When the Hf_Al–Zn_Al pair in sapphire (aluminium oxide) (charge -1, spin 1/2, about C1 symmetry, nucleus: Al with 6 O at 1.85 to 2.00 Å, 3.52 Å from the atom with the most spin) is calculated with PBEsol on HSE06 geometries, the quadrupole coupling eQVzz/h of ²⁷Al is -4.93 MHz and the net spin on the atom (in its Voronoi cell) is 0.004 electrons. We ran DD-PBE0 on HSE06 geometries on the Be_Al–Hf_Al pair in wurtzite aluminium nitride (charge -1, spin 1/2, about C1 symmetry, nucleus: Al with 4 N at 1.88 to 1.92 Å, 3.0 Å from the atom with the most spin) and found that its quadrupole coupling eQVzz/h of ²⁷Al is -1.93 MHz and its net spin on the atom (in its Voronoi cell) is 0.102 electrons.